Crystal & Case & Theory & Remark & Result \\
\hline
p(2×2) asymmetric-dimer reconstruction of clean Si(100) & Ta atom (in C12H29N3Ta; bonded to 3 N, and to Si of the surface) of reacted Ta(NtBu)(NEt2)3 (split into C12H29N3Ta (on Si) and C4H10N (on Si)), surface concentration Γ = 0.42 nm⁻² & HSE06 ΔSCF on r²SCAN+rVV10 geometries & not checked against measurements; other products may be lower; less sure, as electrons probably drifted into a level that the hole pulls down; less sure for a transition metal in a compound & core-level Ta 4f7/2 binding-energy shift (relative to Ta bonded to 4 N in gaseous Ta(NtBu)(NEt2)3) 0.74 eV \\
clean cubic TaN(100) in a distorted geometry & surface Ta atom (bonded to 5 N, and to 2 C of the adsorbate; 0.6 Å below the adsorbate-free surface's top heavy atom) beside intact adsorbed thiophene, surface concentration Γ = 0.65 nm⁻² & PBEsol ΔSCF on r²SCAN+rVV10 geometries & its lab check passed, but had no case like this; the thin slab distorts; the surface is metastable, as it has a lower form; the slab is probably too thin, so it may be 0.4 eV off & Ta 4f7/2 CLS relative to the substrate component -0.12 eV \\